formula & space group & method & bulk resistivity at room temperature [μΩ cm] \\
\hline
trigonal K$_2$Li$_5$Sb$_2$ & P$\bar{3}$m1 & r2SCAN meta-GGA & 43.5 \\
hexagonal NaHg$_2$ & P6/mmm & r2SCAN meta-GGA & 22.6 \\